Task: estimate the DFT-PBE result for GaBAs2 [P-4m2].
Answer: average volume per atom 18.6 Å³/atom